Calculated properties

We ran PBEsol at r²SCAN's lattice on the complex formed by a substitutional nitrogen impurity and a substitutional oxygen impurity in diamond (carbon) (charge 0, Cs symmetry, atom: the defect's N, with 3 C as neighbours) and found that its highest single-atom vibrational wavenumber with all other atoms frozen is 987 cm-1.
We ran r2SCAN on the complex formed by a boron-for-gallium substitution and a gallium-site vacancy in gallium nitride (charge -1, C1 symmetry, atom: the defect's B, with 4 N as neighbours) and found that its highest single-atom vibrational wavenumber with all other atoms frozen is 686 cm-1, its single-atom vibrational frequency along the axis of intermediate stiffness with all other atoms frozen is 628 cm-1 and its Einstein-oscillator wavenumber ν̃_E for one atom vibrating along its axis of smallest force constant in an otherwise rigid lattice is 586 cm-1.
We ran r2SCAN on C on B's site next to C on N's site in h-BN [P63/mmc] (at the measured lattice, charge 0, C2v symmetry, atom: the other of the defect's two C, with 1 C and 2 B as neighbours) and found that its highest single-atom vibrational wavenumber with all other atoms frozen is 1231 cm-1, its single-atom vibrational frequency along the axis of intermediate stiffness with all other atoms frozen is 1142 cm-1 and its Einstein-oscillator wavenumber ν̃_E for one atom vibrating along its axis of smallest force constant in an otherwise rigid lattice is 466 cm-1.
When the complex formed by a beryllium-for-aluminum substitution and a scandium-for-aluminum substitution in aluminum nitride (charge +1, C1 symmetry, atom: the defect's Be, with 3 N as neighbours) is calculated with PBEsol at r²SCAN's lattice, the highest single-atom vibrational wavenumber in a 72-site cell with one k-point and all other atoms frozen is 589 cm-1.
When the complex formed by a boron-for-silicon substitution and a nitrogen-for-carbon substitution in zinc-blende silicon carbide (3C polytype, charge 0, C3v symmetry, atom: the defect's N, with 3 Si as neighbours) is calculated with r2SCAN, the highest single-atom vibrational wavenumber with all other atoms frozen is 708 cm-1, the single-atom vibrational frequency along the axis of intermediate stiffness with all other atoms frozen is 706 cm-1 and the Einstein-oscillator wavenumber ν̃_E for one atom vibrating along its axis of smallest force constant in an otherwise rigid lattice is 458 cm-1.
We ran r2SCAN on Al on Y's site next to N on O's site in cubic Y2O3 [Ia-3] (charge -1, C1 symmetry, atom: the defect's N, with 1 Al and 3 Y as neighbours) and found that its highest single-atom vibrational wavenumber with all other atoms frozen is 563 cm-1, its single-atom vibrational frequency along the axis of intermediate stiffness with all other atoms frozen is 445 cm-1 and its Einstein-oscillator wavenumber ν̃_E for one atom vibrating along its axis of smallest force constant in an otherwise rigid lattice is 418 cm-1.
When the complex formed by a copper-for-zinc substitution and a sodium-for-zinc substitution in zinc oxide (charge -1, Cs symmetry, atom: the defect's Na, with 4 O as neighbours) is calculated with r2SCAN, the highest single-atom vibrational wavenumber with all other atoms frozen is 282 cm-1, the single-atom vibrational frequency along the axis of intermediate stiffness with all other atoms frozen is 277 cm-1 and the Einstein-oscillator wavenumber ν̃_E for one atom vibrating along its axis of smallest force constant in an otherwise rigid lattice is 272 cm-1.
We ran r2SCAN on the complex formed by a substitutional boron impurity and a substitutional antimony impurity in germanium (at the measured lattice, charge 0, C3v symmetry, atom: the defect's B, with 3 Ge and 1 Sb as neighbours) and found that its highest single-atom vibrational wavenumber with all other atoms frozen is 531 cm-1, its single-atom vibrational frequency along the axis of intermediate stiffness with all other atoms frozen is 531 cm-1 and its Einstein-oscillator wavenumber ν̃_E for one atom vibrating along its axis of smallest force constant in an otherwise rigid lattice is 484 cm-1.
When the complex formed by a silicon-for-aluminum substitution and a tellurium-for-arsenic substitution in aluminum arsenide (charge 0, C3v symmetry, atom: the defect's Si, with 3 As and 3 Al as neighbours) is calculated with r2SCAN, the highest single-atom vibrational wavenumber with all other atoms frozen is 321 cm-1, the single-atom vibrational frequency along the axis of intermediate stiffness with all other atoms frozen is 321 cm-1 and the Einstein-oscillator wavenumber ν̃_E for one atom vibrating along its axis of smallest force constant in an otherwise rigid lattice is 233 cm-1.
We ran r2SCAN on the complex formed by a beryllium-for-indium substitution and a sulfur-for-phosphorus substitution in indium phosphide (charge 0, C3v symmetry, atom: the defect's Be, with 3 P and 1 S as neighbours) and found that its highest single-atom vibrational wavenumber with all other atoms frozen is 439 cm-1, its single-atom vibrational frequency along the axis of intermediate stiffness with all other atoms frozen is 439 cm-1 and its Einstein-oscillator wavenumber ν̃_E for one atom vibrating along its axis of smallest force constant in an otherwise rigid lattice is 276 cm-1.
We ran r2SCAN on Be on Ga's site next to Ga on As's site in zinc-blende GaAs [F-43m] (charge -1, C3v symmetry, atom: the defect's Be, with 3 As as neighbours) and found that its highest single-atom vibrational wavenumber with all other atoms frozen is 531 cm-1, its single-atom vibrational frequency along the axis of intermediate stiffness with all other atoms frozen is 531 cm-1 and its Einstein-oscillator wavenumber ν̃_E for one atom vibrating along its axis of smallest force constant in an otherwise rigid lattice is 289 cm-1.